Calculated properties

Within MEAM (force field), the (100) surface of Ag7Cu2 (P-1) (9.6 Å film) (remark: doubtful: a label or description may not fit the structure that was computed) is found to have a surface energy of 0.96 J/m².
the (001) Ge2NaO6Sc surface (C2/c, no. 15) (10.7 Å thick layer) was studied in HISS (remark: doubtful: it includes the strain energy of another functional's geometry), where its surface energy equals 1.28 J/m².
the (0001) corundum-type indium sesquioxide surface (R-3c, no. 167) (9.7 Å thick layer) was studied in PBEsol+D3(BJ) (remark: doubtful: it includes the strain energy of another functional's geometry), where its surface energy equals 1.56 J/m².
the (10-10) D019 SnTi3 surface (P63/mmc, no. 194) (15.2 Å thick layer) was studied in r2SCAN+SOC (remark: doubtful: it includes the strain energy of another functional's geometry), where its surface energy equals 1.66 J/m².
the (001) Hf5Ru6Ta surface (Immm, no. 71) (20.3 Å thick layer) was studied in HSE06 hybrid DFT (remark: doubtful: it includes the strain energy of another functional's geometry), where its surface energy equals 2.30 J/m².
Within vdW-DF2, the (11-20) NiS6Ti3 surface (R-3, no. 148) (5.8 Å thick layer) (remark: doubtful: it includes the strain energy of another functional's geometry) is found to have a surface energy of 0.48 J/m².
the (100) IrNiO6Sr2 surface (I4/m, no. 87) (10.9 Å thick layer) was studied in DFT (PBEsol), where its surface energy equals 1.13 J/m².
Within r2SCAN meta-GGA, the (11-20) AuNiSn6 surface (R-3, no. 148) (12.7 Å thick layer) is found to have a surface energy of 0.50 J/m².
Within r2SCAN meta-GGA, the (010) MnO8Sb2Sn surface (Cmmm, no. 65) (3.4 Å thick layer) (remark: not the ground state) is found to have a surface energy of 0.93 J/m².
Within r2SCAN+D3(BJ)-ATM, the (100) surface of CuSn2GaO4 (C2/m) (11.3 Å film) is found to have a surface energy of 0.40 J/m².
the (10-10) Al3RuTa2 surface (P63/mmc, no. 194) (8.8 Å thick layer) was studied in HSE06 hybrid DFT (remark: doubtful: it includes the strain energy of another functional's geometry), where its surface energy equals 1.94 J/m².
Within HSE06 hybrid DFT, the (11-20) surface of La4AuAg2Ga (R-3m) (7.9 Å film) (remark: doubtful: it includes the strain energy of another functional's geometry) is found to have a surface energy of 0.82 J/m².
Within MACE-MPA-0 (machine-learned potential), the (110) AlZr4 surface (I4/m, no. 87) (14.9 Å thick layer) is found to have a surface energy of 1.84 J/m².
the (100) AlNd2Ni2 surface (Immm, no. 71) (4.1 Å thick layer) was studied in SevenNet-0 (machine-learned potential), where its surface energy equals 0.86 J/m².
Within rev-vdW-DF2, the (100) AsCuIn2S2 surface (I-4m2, no. 119) (4.1 Å thick layer) (remark: doubtful: it includes the strain energy of another functional's geometry) is found to have a surface energy of 0.47 J/m².
Within MS-B86bl, the (110) surface of LaYNi2Ge4 (Amm2) (7.4 Å film) (remark: doubtful: it includes the strain energy of another functional's geometry) is found to have a surface energy of 1.25 J/m².
The (100) surface of In3Ga2P5 (C2) (4.5 Å film) was studied in DFT (PBEsol), where its surface energy equals 1.05 J/m².
the (110) Cu4Ni surface (I4/m, no. 87) (11.9 Å thick layer) was studied in HSE06 hybrid DFT (remark: doubtful: it includes the strain energy of another functional's geometry), where its surface energy equals 1.60 J/m².
The (11-20) surface of Ni3Ag3Sn2 (R-3m) (6.5 Å film) was studied in MACE-MPA-0 (machine-learned potential), where its surface energy equals 0.88 J/m².
The (10-10) surface of AuCoS2 (R-3m) (5.7 Å film) was studied in LDA+U (remark: doubtful: it includes the strain energy of another functional's geometry), where its surface energy equals 1.25 J/m².
The (100) surface of BeZnGe2As4 (I-42m) (11.1 Å film) was studied in DFT (PBEsol), where its surface energy equals 0.97 J/m².
Within r2SCAN meta-GGA, the (11-20) surface of ZnWN2 (P63/mmc) (7.2 Å film) is found to have a surface energy of 2.74 J/m².
Within r2SCAN+D3(BJ)+SOC, the (10-10) MgSe2Zr surface (P63/mmc, no. 194) (9.6 Å thick layer) (remark: doubtful: it includes the strain energy of another functional's geometry) is found to have a surface energy of 1.31 J/m².
the (100) Ag5LaZn7 surface (C2, no. 5) (4.6 Å thick layer) was studied in DFT-LDA (remark: doubtful: it includes the strain energy of another functional's geometry), where its surface energy equals 1.28 J/m².
the (001) KRbS surface (Pnma, no. 62) (9.4 Å thick layer) was studied in DFT-LDA (remark: doubtful: it includes the strain energy of another functional's geometry), where its surface energy equals 0.33 J/m².
the (100) CaSbSr surface (I4/mmm, no. 139) (7.2 Å thick layer) was studied in DFT (PBEsol), where its surface energy equals 0.71 J/m².
Within r2SCAN+rVV10, the (11-20) Ni4PdPt2 surface (R3m, no. 160) (6.6 Å thick layer) (remark: doubtful: it includes the strain energy of another functional's geometry) is found to have a surface energy of 2.38 J/m².
The (110) surface of Mg5Hf3 (P4/mmm) (4.4 Å film) was studied in MS0 (remark: doubtful: it includes the strain energy of another functional's geometry), where its surface energy equals 1.13 J/m².
the (11-20) CrMoN4V2 surface (P3m1, no. 156) (5.5 Å thick layer) was studied in PET-OMat-S (machine-learned potential), where its surface energy equals 2.37 J/m².
The (101) surface of Ba2Sr2Zn (I4/mmm) (12.1 Å film) was studied in DFT (PBEsol), where its surface energy equals 0.54 J/m².
the (11-20) Ga2Ir2MgSc surface (P-3m1, no. 164) (4.3 Å thick layer) was studied in DFT (PBEsol), where its surface energy equals 1.67 J/m².
Within PET-OMat-S (machine-learned potential), the (110) Co3Ga2 surface (P4/mmm, no. 123) (5.9 Å thick layer) is found to have a surface energy of 1.51 J/m².